Computed values

the reaction cyclo[C(CHCH2)CHCHCHCHCH]* → cyclo[C(CHCH)CHCHCHCHCH]* + H* on Mo(110)
functional: r²SCAN+rVV10//rev-vdW-DF2
remark: the same calculation in rev-vdW-DF2 missed its lab check
activation barrier relative to the adsorbed reactant: 0.67 eV
E_TS − E(gas-phase reactant): -3.81 eV